Task: estimate the DFT-HSE06 result for orthorhombic Sr15Ti16SnO48 (space group Fmm2) (spin polarisation off).
Answer: density 5.16 g/cm3

Q: What does r²SCAN+rVV10 give for trigonal Sr2TeBr2 (space group P-3m1)?
A: The density is 4.39 g/cm3, the E_hull (compound itself excluded from the hull) is 29 meV/atom and the E_coh is 4.10 eV per atom.

Q: What does r²SCANh give for orthorhombic BiRhHf14Ti8O48 (space group Cmm2)?
A: The density is 7.80 g/cm3.

Q: What does r²SCAN+U+rVV10 give for monoclinic TaVO5 (space group C2/c)?
A: The density is 5.39 g/cm3 and the E_hull (compound itself excluded from the hull) is 16 meV/atom.

Task: estimate the r²SCAN+rVV10 result for orthorhombic Ti20S21 (space group Pmm2).
Answer: density 4.41 g/cm3, E_hull (compound itself excluded from the hull) 31 meV/atom, E_coh 5.64 eV per atom and N(EF) 0.14 per eV per atom

Task: estimate the r²SCAN+rVV10 result for monoclinic PbLu6Bi9Te24 (space group Cm).
Answer: density 7.57 g/cm3, E_hull (compound itself excluded from the hull) 29 meV/atom, E_coh 3.57 eV per atom and N(EF) 0.17 per eV per atom

Task: estimate the r²SCAN+rVV10 result for rhombohedral MgCdTeSe (space group R3m).
Answer: density 4.69 g/cm3, E_hull (compound itself excluded from the hull) 72 meV/atom and E_coh 3.01 eV per atom

Task: estimate the DFT-PBEsol result for hexagonal LaPdSe (space group P6_3/mmc).
Answer: density 8.24 g/cm3, E_hull (compound itself excluded from the hull) 201 meV/atom and N(EF) 0.49 per eV per atom

Q: What does r²SCAN+rVV10 give for Cu3PS4 (space group Pmn21)?
A: The density is 4.29 g/cm3, the E_hull (compound itself excluded from the hull) is -70 meV/atom and the E_coh is 3.91 eV per atom.

Task: estimate the r²SCAN+U+rVV10 result for monoclinic MoB2O6 (space group P2/c).
Answer: density 3.60 g/cm3 and E_hull (compound itself excluded from the hull) 52 meV/atom

Task: estimate the DFT-r2SCAN result for cubic TlLaCu6Al8O24 (space group Pm-3).
Answer: density 6.01 g/cm3, E_hull (compound itself excluded from the hull) 27 meV/atom and E_coh 5.32 eV per atom

Q: What does DFT-PBEsol give for trigonal LaHf6N9 (space group P-31m)?
A: The density is 9.68 g/cm3 and the E_hull (compound itself excluded from the hull) is 51 meV/atom.